Calculated properties

Calculations on SnGeSe3 in P-31m with r²SCAN+rVV10 yield a density of states N(E) averaged over approximately E_F ± 0.2 eV of 0.408 states/eV per atom.